Calculated properties

Formula  Space group  System  Functional  Result
PtTe  P42/mmc  -  rev-vdW-DF2  density of states within about 0.2 eV of the Fermi energy 0.207 states/eV per atom
CoRu3Ni4  P4/mmm  on the lattice of CoPt3Ni4  DFT (PBEsol)  density of states within about 0.2 eV of the Fermi energy 1.588 states/eV per atom; spin polarisation of the electronic states near the Fermi level -26.36 %; largest atomic spin magnetic moment 1.834 μB
CaSr4  R-3m  -  HSE06 hybrid DFT  density of states within about 0.2 eV of the Fermi energy 1.261 states/eV per atom; elastic tensor component C11 22.44 GPa; elastic tensor component C12 9.47 GPa; elastic tensor component C13 3.94 GPa; elastic tensor component C33 27.02 GPa; elastic tensor component C44 2.70 GPa
ordered Ba0.5Ca0.5MoN  P-4m2  -  MS-PBEl  density of states within about 0.2 eV of the Fermi energy 0.361 states/eV per atom
W-Ir-Pt compound W3IrPt2  P4/mmm  in the unit cell of Nb3IrPt2  SCAN  density of states within about 0.2 eV of the Fermi energy 0.679 states/eV per atom
Ti-Ru-Al compound Ti2Ru3Al  P4/mmm  biaxial ε∥ = +2.4%, (001) plane  DFT-LDA  density of states within about 0.2 eV of the Fermi energy 0.475 states/eV per atom
Hf3 S4 Te2  C2/m  biaxial ε∥ = -1%, (100) plane  rVV10  density of states within about 0.2 eV of the Fermi energy 0.159 states/eV per atom; strain energy Es 0.891 meV/atom; mean biaxial stress (tension positive) -0.551 GPa
lanthanum gold antimonide (LaAuSb)  P3m1  -  HSE06 hybrid DFT  density of states within about 0.2 eV of the Fermi energy 0.459 states/eV per atom; average Fermi velocity 5.053 10⁵ m/s; VRH shear modulus G 43.01 GPa; Hill Young's modulus EH 108.2 GPa; elastic tensor component C11 163.1 GPa; elastic tensor component C12 63.98 GPa